Q: What does Boltzmann equation in r2SCAN+U give for K2LiCuF6 (space group Fm-3m) (remark: without scattering by spins)?
A: The κL,max/κL,min at room temperature from the r²SCAN+U phonon BTE is 1.00, the lowest directional κL at room temperature (r2SCAN+U, phonon BTE) is 2.31 W m-1 K-1 and the isotropically averaged lattice contribution to the thermal conductivity at room temperature (DFT+U, r2SCAN functional) is 2.31 W m-1 K-1.

Q: What does HSE06 with spin-orbit coupling where it matters, at 300 K give for Rb2P2S6 (space group Immm)?
A: The HSE06 density-of-states hole mass mdh is 3.31 m_e.

Q: What does r2SCAN+U with the gap of HSE06, with independent particles give for Rb2Cu9CdV6O26 (space group Pm)?
A: The k_film(248 nm) is 0.55 and the film RI at 248 nm is 2.61.

Q: What does Meep, on r2SCAN give for Y3GaN (space group Pm-3m)?
A: The extinction ratio of the wire grid at 365 nm is 20.3 dB and the optical transmission through the wire-grid polarizer (WGP) at 365 nm is 64 %.